First-principles data

Q: What does r²SCAN+U give for the (100) surface of Mg3Fe2O7 [Cmc21] (ending in MgO over O, from the bulk band edges)?
A: The ionization energy is 5.2 eV.

Q: What does hybrid DFT (HSE06) give for the (110) facet of ZrGeO4 (zirconium germanate) [I41/amd] (2 O termination above ZrGe, from the bulk band edges)?
A: The ionization energy is 9.2 eV.

Task: estimate the DFT (r2SCAN) result for the (10-10) facet of CaGa2As2 [P63/mmc] (Ga (out of GaAs) termination above As (out of GaAs) and Ca, from the bulk band edges).
Answer: ionization energy 2.9 eV

Task: estimate the hybrid DFT (HSE06) result for the (01-12) facet of delafossite copper indium oxide [R-3m] (O termination above CuIn, from the bulk band edges).
Answer: ionization energy 5.6 eV

Task: estimate the hybrid DFT (HSE06) result for the (101) surface of In3GaSb4 [I-42m] (ending in half a plane of Sb over In, from the bulk band edges).
Answer: ionization energy 4.7 eV

Q: What does hybrid DFT (HSE06) give for the (-111) facet of NdCuW2O8 [P-1] (O termination above O and O, from the bulk band edges) (remark: 4f levels left out)?
A: The ionization energy is 6.1 eV.

Task: estimate the hybrid DFT (HSE06) result for the (100) surface of Ba2ZrTiO6 [Fm-3m] (ending in Ba2O2 over ZrTiO4, from the bulk band edges).
Answer: ionization energy 4.2 eV

Q: What does hybrid DFT (HSE06) give for the (110) surface of Ag2In2Te3S [C2] (ending in Ag over Te, from the bulk band edges)?
A: The ionization energy is 5.4 eV.